DFT results

Crystal & Space group & System & Method & Remark & Result \\
\hline
MoS₄Ti & P-6m2 & Nb_Ti, with 11.1% niobium & rev-vdW-DF2 & - & density of states within about 0.4 eV of the Fermi energy 0.300 states/eV per atom \\
Cu₄PtTa & F-43m & Ni_Cu, with 25% nickel & r2SCAN meta-GGA & doubtful: the average over energy may be far from the value at the Fermi level itself, and can even change the other way & density of states within about 0.4 eV of the Fermi energy 0.463 states/eV per atom \\
ZrTe₂ (zirconium ditelluride) & P6₃mc & - & DFT-LDA & - & density of states within about 0.4 eV of the Fermi energy 0.314 states/eV per atom \\
AlC₃Ti₄ & P6₃/mmc & B_C (site 1 of 2), with 5.56% boron & r²SCAN+D3(BJ) & - & density of states within about 0.4 eV of the Fermi energy 0.271 states/eV per atom \\
Hf₂Sb & I4/mmm & Cd_Sb, substituted fraction x = 1/16 & optB88-vdW & - & density of states within about 0.4 eV of the Fermi energy 0.710 states/eV per atom \\
Hf3Co2Cu3 & P31m & - & AM05 & - & density of states within about 0.4 eV of the Fermi energy 0.755 states/eV per atom \\
PtRu₆ & C2/m & - & r2SCAN meta-GGA & - & density of states within about 0.4 eV of the Fermi energy 0.993 states/eV per atom \\
Ca₂GaPt₄Zn₃ & P-4m2 & - & N12 & - & density of states within about 0.4 eV of the Fermi energy 0.326 states/eV per atom \\
gamma-Ni₃₁Si₁₂ & - & v_Ni⁰ (site 2 of 8), 43-atom supercell & AM05 & - & density of states within about 0.4 eV of the Fermi energy 0.675 states/eV per atom \\
C₄Hf₃V & Pm-3m & W_Hf, substituted fraction x = 1/12 & r2SCAN meta-GGA & - & density of states within about 0.4 eV of the Fermi energy 0.327 states/eV per atom \\
Co₅Se₈ & I-4m2 & v_Se⁰ (3-fold site), 26-atom supercell & DFT-LDA & - & density of states within about 0.4 eV of the Fermi energy 0.797 states/eV per atom \\
AuMg₃Zn₈ & Cm & Zn_Mg⁰ (next to 1 Au, 3 Mg and 12 Zn), 36-atom supercell & HSE06 hybrid DFT & - & density of states within about 0.4 eV of the Fermi energy 0.201 states/eV per atom \\
BiIn₉Sn₂ & P4/mmm & Sn_In⁰ (site 2 of 4), 24-atom supercell & r2SCAN meta-GGA & - & density of states within about 0.4 eV of the Fermi energy 0.477 states/eV per atom \\
Ba2SrMg & P4mm & - & HSE06 hybrid DFT & - & density of states within about 0.4 eV of the Fermi energy 1.123 states/eV per atom \\
Ca₂Rh₄SbSn₃ & P-4m2 & v_Sn⁰ (4-fold site), 30-atom supercell & DFT (PBEsol) & - & density of states within about 0.4 eV of the Fermi energy 0.529 states/eV per atom \\
SrCoGa5 & P4/mmm & Ba substituting for Sr, 1 in 4 & HSE12s & - & density of states within about 0.4 eV of the Fermi energy 0.339 states/eV per atom \\
rock-salt scandium monoselenide & - & - & r2SCAN meta-GGA & - & density of states within about 0.4 eV of the Fermi energy 0.637 states/eV per atom \\
MoP (molybdenum phosphide) & P3m1 & In_Mo, substituted fraction x = 1/18 & DFT-LDA & - & density of states within about 0.4 eV of the Fermi energy 0.409 states/eV per atom \\
Pd5AuIn2 & I4/mmm & neutral Au vacancy, 32-atom cell & HSE06 hybrid DFT & - & density of states within about 0.4 eV of the Fermi energy 0.282 states/eV per atom \\
Ni2ZnAl2 & P4/mbm & neutral Al-on-Ni antisite, 30-atom cell & SG4 & - & density of states within about 0.4 eV of the Fermi energy 0.260 states/eV per atom \\
V2MoCr & Fm-3m & - & DFT (PBEsol) & - & density of states within about 0.4 eV of the Fermi energy 0.964 states/eV per atom \\
Hf2NbMn8Al & P3m1 & - & DFT (PBEsol) & - & density of states within about 0.4 eV of the Fermi energy 1.220 states/eV per atom; spin polarisation of the electronic states near the Fermi level 2.75 %; highest spin moment of any atom 0.525 μ_B \\
Be17Hf2 & R-3m & - & HSE06 hybrid DFT & - & density of states within about 0.4 eV of the Fermi energy 0.133 states/eV per atom \\
SnGe4Si & Pm & neutral Si-on-Ge antisite (site 2 of 8), 24-atom cell & HSE06 hybrid DFT & - & density of states within about 0.4 eV of the Fermi energy 0.019 states/eV per atom \\